Simulation summary

- K2TeBr6 (P21/c), I substituting for Br (site 2 of 3), 1 in 24: r²SCAN+D4 (remark: doubtful: it includes the strain energy of another functional's geometry) ΔE_sub 0.41 eV
- Au3BaSi (P21/m), Pb_Si, 1 out of 6: N12 (remark: doubtful: it includes the strain energy of another functional's geometry) ΔE_sub 1.38 eV